Computed values

Ba$_2$MgZn$_4$Sn$_3$ (P-4m2) by DFT-r2SCAN -> mean interband ε2 from 800 to 2500 nm 21
K$_2$Hg$_7$ (P-3m1) by DFT-r2SCAN -> formation energy -0.25 eV/atom
AgNiSnS4 (Imma) by DFT-HSE06 -> calculated band gap 0.00 eV
NaLi$_3$CoTeO$_6$ (C2) by r2SCAN+U -> shear modulus 57.3 GPa, Young's modulus 143 GPa, Poisson ratio 0.25, density 4.55 g/cm³, hydrostatic bulk modulus 93.4 GPa, universal anisotropy index 0.70